Calculations on KRb5Br6 (Cm) with DFT (r2SCAN) yield a Debye temperature from elastic constants of 139.1 K.